DFT results

Calculations on AlTiNbO₆ (space group Cmmm) with DFT-HSE06 yield a calculated minimum direct band gap of 3.37 eV.